{"formula": "GaAl₂B₃N₆", "sg": "P3m1", "xc": "MACE-MPA-0 (machine-learned potential)", "volume [Å³ per atom]": 8.4}
{"formula": "AuCu₃Sn₄", "sg": "P2/m", "xc": "PBE", "density of states within about 0.2 eV of the Fermi level [states/eV per atom]": 0.347}
{"formula": "Sc4In3N7", "sg": "C2/m", "case": "+2% uniaxial strain along [010]", "xc": "r²SCAN", "mean electron mass [electron masses]": 0.85}
{"formula": "PbTi2SnO6", "sg": "P4/mmm", "case": "at 1.5 GPa", "xc": "mBJ", "theoretical smallest direct gap [eV]": 1.576}
{"formula": "ordered HfS₁.₇₅Se₀.₂₅", "sg": "P3m1", "case": "-1.5% biaxial strain in the (0001) plane", "xc": "PBE+D3(BJ)", "theoretical smallest direct gap [eV]": 0.778}
{"formula": "h-boron nitride", "sg": "P6₃/mmc", "case": "+3.6% shear strain between [1-100] and [11-20]", "xc": "rev-vdW-DF2", "mean electron mass [electron masses]": 0.53}
{"formula": "Sb₄N₅", "sg": "I4/m", "xc": "PBEsol", "energy of formation [eV per atom]": 0.74}
{"formula": "LaYCr₂O₆", "sg": "R3", "case": "at 5 GPa", "xc": "PBE0", "theoretical smallest direct gap [eV]": 5.255, "largest spin moment on one atom [μB]": 2.816}
{"formula": "Ti4FeIr2Cu", "sg": "R-3m", "xc": "PBE", "density of states within about 0.2 eV of the Fermi level [states/eV per atom]": 0.718, "spin polarisation near the Fermi level [%]": 32.25, "largest spin moment on one atom [μB]": 1.201}
{"formula": "Mg₃H₄Se₅", "sg": "P3̄m1", "case": "at 2 GPa", "xc": "HSE06", "theoretical band gap [eV]": 3.38}
{"formula": "ZrTi2NbSi8", "sg": "Pm", "xc": "PBE", "density of states within about 0.4 eV of the Fermi level [states/eV per atom]": 0.361}
{"formula": "AgCo₂Sn", "sg": "Pmm2", "xc": "MACE-MPA-0 (machine-learned potential)", "shear modulus (Hill average) [GPa]": 32.64, "Young's modulus (Hill average) [GPa]": 88.10, "Poisson's ratio (Hill average)": 0.350, "longitudinal speed of sound in a polycrystal [km/s]": 3.855, "transverse speed of sound in a polycrystal [km/s]": 1.853, "elastic Debye temperature [K]": 251.3}
{"formula": "MgSnSe2", "sg": "P4/mmm", "xc": "MACE-MPA-0 (machine-learned potential)", "elastic constant C44 [GPa]": 16.26, "Poisson's ratio (Hill average)": 0.312, "longitudinal speed of sound in a polycrystal [km/s]": 3.975, "transverse speed of sound in a polycrystal [km/s]": 2.080, "elastic Debye temperature [K]": 237.8}
{"formula": "ordered PbZr₀.₅Ti₀.₅O₃", "sg": "I4/m", "case": "+1.6% biaxial strain in the (001) plane, other dimensions held", "xc": "PET-OMat-S (machine-learned potential)", "energy relative to the unstrained cell [meV/atom]": 7.219, "mean in-plane stress, positive in tension [GPa]": 5.175}
{"formula": "W₃AlC₂", "sg": "P6₃/mmc", "xc": "PBEsol", "volume [Å³ per atom]": 12.3}
{"formula": "TiGeO₄", "sg": "Cmmm", "xc": "PBE", "shear modulus (Hill average) [GPa]": 116.5, "Young's modulus (Hill average) [GPa]": 293.4, "Poisson's ratio (Hill average)": 0.260, "longitudinal speed of sound in a polycrystal [km/s]": 8.488, "transverse speed of sound in a polycrystal [km/s]": 4.836}